Simulation summary

## bare α-quartz SiO2(0001), closed by siloxane bridges, etch step (*O)2SiF2 + HF(g) + H2O(g) → (*O)SiF3 + *OH + H2O(g) (HF breaking the Si-O back bond, with H2O as the proton's relay; once the site has reacted with 2 HF), 1.44 nm² cell
RPBE//r²SCAN+rVV10 results
remark: not checked against measurements
co-adsorption energy of both molecules before reaction (negative if bound): -0.26 eV
reaction energy (from the separated reactants to the separated products): -0.10 eV
reaction energy (from the separated reactants to the separated products, at the best site found): -0.39 eV
reaction energy (from the separated reactants to the adsorbed products, before desorption): -0.34 eV